formula & space group & method & spectral width of the hyperbolic regime [eV] & average interband ε₂ between 800 and 2500 nm \\
\hline
hexagonal DyZnIn & P6$_{3}$/mmc & DFT-r2SCAN & 0.00 & 27 \\
monoclinic TiTa$_{5}$Nb$_{4}$ & C2/m & DFT-r2SCAN & 0.00 & 26 \\